Ba2O5Sc2 (Pbam) was studied in r2SCAN with independent particles and HSE06's gap, where absorption reaches 1 per μm (remark: by direct transitions alone, 0.60 eV above the indirect gap), where its threshold energy hν for an absorption coefficient of 1 per micron equals 4.77 eV.
Within r2SCAN with independent particles and HSE06's gap, where absorption reaches 1 per μm, CsSe3Te (P21/c) (remark: by direct transitions alone, 0.41 eV above the indirect gap) is found to have a threshold energy hν for an absorption coefficient of 1 per micron of 1.69 eV.